| crystal | space group | system | functional | remark | result |
|---|---|---|---|---|---|
| Ba2O6SnTi | No. 25 | As_O (site 1 of 5), 1/24 substitution | MS-PBEl | - | total spin moment per cell 1 Bohr magnetons; max. atomic spin moment ms 0.359 Bohr magnetons |
| AlO3Sc perovskite | No. 62 | (100) surface plane, 10.4 Å thick film | HISS | - | E_vac − E_VBM 8.14 eV |
| TiNiAl6 | C2/m | (010) surface, 3.9 Å film | DFT-LDA | - | DOS within ~0.2 eV of EF 0.860 states/eV per atom |
| Ti5CrRh4 | P4/mmm | - | r²SCAN | - | lattice parameter a 3.001 angstrom; cell length c 16.11 angstrom; crystal density 8.045 g/cc; average nearest-neighbor distance 2.629 angstrom; minimum nearest-neighbour distance 2.570 angstrom |
| Mo4Ni3 | No. 191 | - | BEEF-vdW | - | bulk modulus B 235 GPa |
| Fr3Bi | - | (110) film, about 10 Å thick, with Li for the outermost Fr | HISS | - | vacuum work function 3.10 eV |
| O4Rb2Zn3 | No. 15 | neutral Vac_Zn (site 2 of 2), supercell size: 36 atoms | mBEEF | - | total spin moment per cell 2 Bohr magnetons; max. atomic spin moment ms 0.391 Bohr magnetons |
| low-temperature monoclinic BiO4P | - | Si_P, Si doping level: 25% | LC-ωPBE | - | calculated gap between the highest occupied and lowest unoccupied levels 7.028 eV; total spin moment per cell 1 Bohr magnetons; max. atomic spin moment ms 0.742 Bohr magnetons |
| Cs2H4Pd | No. 136 | - | HSE | - | calculated E_gap 4.19 eV |
| AsBa2 | No. 139 | (100) surface plane, 4.9 Å thick film | GGA-PBEsol | - | vacuum work function 2.12 eV |
| AlIn3O8Zn2 | No. 166 | neutral Vac_Zn, supercell size: 28 atoms, reference: pure elements | SevenNet-0 (machine-learned potential) | - | E_form 5.61 eV |
| S2TeTl2 | No. 36 | - | GGA-PBEsol | doubtful: the gap is so narrow that the bands may be inverted | harmonic average of the effective mass of holes over crystal directions 1.434 m0 |
| CrLi2NaO4 | No. 121 | (100) surface plane, 5.0 Å thick film | HISS | - | net magnetic moment μ 0.12 μB per atom |
| TaPd7 | C2/m | Li substituting for Pd (next to 8 Pd and 4 Ta), 1 in 28 | HSE | - | DOS within ~0.4 eV of EF 0.304 states/eV per atom |
| Ba2LaO3 | No. 71 | - | SevenNet-0 (machine-learned potential) | - | lowest zone-center optical phonon frequency (negative if imaginary) -129.3 cm-1 |
| Zr6Ru5Pd | Immm | - | GGA-PBEsol | without LO-TO splitting | highest Γ-point phonon frequency 244 cm-1 |